Calculated properties

* in-plane W_S + V_S pair in a suspended 2H-WS2 monolayer: hybrid DFT (HSE06) (remark: such values missed their lab check) (0/+) charge transition level above the VBM 0.51 eV, (0/+) charge transition level below the CBM 1.85 eV, ε(+1/0) − E_vac -5.60 eV, (−/0) charge transition level above the VBM 1.84 eV, (−/0) charge transition level below the CBM 0.53 eV, ε(0/-1) − E_vac -4.28 eV
* 3C-SiC (F-43m), Sr on Si's site: hybrid DFT (HSE06) (remark: a charge may not be stable) (2−/−) charge transition level above the VBM 2.05 eV, (2−/−) charge transition level below the CBM 0.17 eV
* β-Si3N4, antisite Si on the N sublattice next to the N vacancy, on the N site with 3 Si neighbours at a mean 1.74 Å and the N site with 3 Si neighbours at a mean 1.74 Å, net spin 1 μB at charge -1 and 0 μB at charge -2: DD-r2SCAN (remark: one charge is never the lowest (negative U)) (2−/−) charge transition level above the VBM 4.31 eV, (2−/−) charge transition level below the CBM 2.64 eV
* wurtzite GaN (P63mc), K on Ga's site, net spin 1 μB at charge -1 and 0 μB at charge -2: hybrid DFT (HSE06) (2−/−) charge transition level above the VBM 1.58 eV, (2−/−) charge transition level below the CBM 1.63 eV
* ZrO2 (P42/nmc), Ir on Zr's site: r2SCAN with HSE06 band edges (remark: spin-orbit coupling matters here, and is left out; less sure for a partly filled d or f shell; the host's gap may be too narrow) (−/0) charge transition level above the VBM 3.44 eV, (−/0) charge transition level below the CBM 2.27 eV, (3−/−) charge transition level above the VBM 3.67 eV, (3−/−) charge transition level below the CBM 2.04 eV
* cubic InP (F-43m), Li-on-In substitution, in its lowest form at each charge: DD-r2SCAN (2−/−) charge transition level above the VBM 0.35 eV, pressure coefficient of the (-1/-2) transition level relative to the valence band maximum -12 meV/GPa, ∂(E_CBM − ε(-1/-2))/∂P 100 meV/GPa
* alpha-Al2O3, Si interstitial: hybrid DFT (HSE06) (remark: a lower state may be missing; the host's gap may be too narrow; this method missed its lab check) (3+/4+) charge transition level above the VBM 4.14 eV, (3+/4+) charge transition level below the CBM 3.97 eV, (2+/3+) charge transition level above the VBM 4.44 eV, (2+/3+) charge transition level below the CBM 3.67 eV, (0/2+) charge transition level above the VBM 5.96 eV, (0/2+) charge transition level below the CBM 2.15 eV
* In3AlAs4 (P-43m), Cu-on-Al substitution, an ordered alloy: DD-RSH-CAM (remark: spin-orbit coupling matters here, and is left out; may be too deep; less sure for a partly filled d or f shell; this method missed its lab check) (−/0) charge transition level above the VBM 0.04 eV, (−/0) charge transition level below the CBM 1.11 eV
* Si-I, substitutional Au impurity next to a substitutional In impurity, net spin 1 μB at charge -1 and 0 μB at charge -2: DFT (r2SCAN) (remark: one charge would lose its carrier to a band; this method missed its lab check) (2−/−) charge transition level above the VBM 0.90 eV, (2−/−) charge transition level below the CBM -0.12 eV
* cubic Y2O3 (Ia-3), B-on-O substitution: G0W0 from r2SCAN + r2SCAN relaxation energies (remark: an unsure finite-size correction; a charge may not be stable; the host's gap may be too narrow; the carriers probably lie mostly on the host's atoms; not converged with the cell's size; not checked against measurements) (3+/4+) charge transition level above the VBM 2.73 eV
* wurtzite AlN (P6_3mc), Pd interstitial: DD-RSH-CAM (remark: a lower state may be missing; less sure for a partly filled d or f shell; this method missed its lab check) (2+/3+) charge transition level above the VBM 0.56 eV, (2+/3+) charge transition level below the CBM 5.84 eV, (+/2+) charge transition level above the VBM 1.89 eV, (+/2+) charge transition level below the CBM 4.51 eV, (0/+) charge transition level above the VBM 2.46 eV, (0/+) charge transition level below the CBM 3.93 eV
* hafnon (HfSiO4), Cl-on-O substitution: r2SCAN with HSE06 band edges (remark: the host's gap may be too narrow; the carriers probably lie mostly on the host's atoms; this method missed its lab check) (−/+) charge transition level above the VBM 5.04 eV, (−/+) charge transition level below the CBM 2.20 eV